Simulation summary

When CaMg$_5$Se$_6$ (C2/m, monoclinic) (pressurized to 2 GPa) is calculated with DFT (r2SCAN), the static dielectric constant is 15.5.
When Ga$_6$PAs$_5$ (C222, orthorhombic) is calculated with DFT-PBEsol (remark: doubtful), the static dielectric constant is 15.4.
We ran r2SCAN+D3(BJ) on yttrium sulfofluoride (Pnma, orthorhombic) (biaxially strained by -2% in the (001) plane) and found that its static dielectric constant is 10.9.
When NaBaBO$_3$ (C2/m, monoclinic) is calculated with r2SCAN+D3(BJ), the static dielectric constant is 9.5.
We ran SOGGA on KLiZnSe$_2$ (I$\bar{4}$m2, tetragonal) and found that its static dielectric constant is 11.0.
When wurtz-stannite MgCu$_2$SiS$_4$ (biaxially strained by -2.4% in the (010) plane) is calculated with DFT-PBEsol, the static dielectric constant is 8.9.
When K$_2$CaMgF$_6$ (Fm$\bar{3}$m, cubic) is calculated with DFT-PBEsol, the static dielectric constant is 13.4.
When TiRhAs (F$\bar{4}$3m, cubic) is calculated with DFT-PBEsol, the static dielectric constant is 26.3.
When CsLaS2 (R3m) is calculated with DFT-PBEsol, the static dielectric constant is 12.9.
We ran DFT (r2SCAN) on Ba2InO3F (P4/nmm) (-2% biaxial strain in the (001) plane) and found that its static dielectric constant is 17.6.
We ran r2SCAN+D4 on SrZnO2 (R-3m) (-1% biaxial strain in the (10-10) plane) and found that its static dielectric constant is 6.4.
When Cd2SiTe4 (I-42m) (on the lattice of Mg2SiTe4) is calculated with DFT (r2SCAN), the static dielectric constant is 10.4.